Computed values

With r2SCAN+rVV10, we obtain for monoclinic BaAu₂BiAs (#11) a permittivity at 633 nm (ε1) of 3.5 and a permittivity at 633 nm (ε2) of 17.
With DFT-r2SCAN, we obtain for Sr2PtAu (P21/m) a permittivity at 633 nm (ε1) of 4.1 and a permittivity at 633 nm (ε2) of 13.
With DFT-r2SCAN, we obtain for La3Ag4In2 (C2/m) a permittivity at 633 nm (ε1) of -8.3 and a permittivity at 633 nm (ε2) of 14.
Calculations on tetragonal BaPdCuSn₂ (#119) with DFT-r2SCAN yield a permittivity at 633 nm (ε1) of -1.2 and a permittivity at 633 nm (ε2) of 11.
With DFT-r2SCAN, we obtain for tetragonal DyNiB₄ (#139) a permittivity at 633 nm (ε1) of 0.92 and a permittivity at 633 nm (ε2) of 17.
Calculations on hexagonal Co₇Pd (#187) with DFT-r2SCAN yield a permittivity at 633 nm (ε1) of -11 and a permittivity at 633 nm (ε2) of 36.
Calculations on cubic ScCoPdSn (#216) with DFT-r2SCAN yield a permittivity at 633 nm (ε1) of 7.8 and a permittivity at 633 nm (ε2) of 14.
With DFT-r2SCAN, we obtain for Sr2Pd5Cu5 (Pmmm) a permittivity at 633 nm (ε1) of -4.0 and a permittivity at 633 nm (ε2) of 15.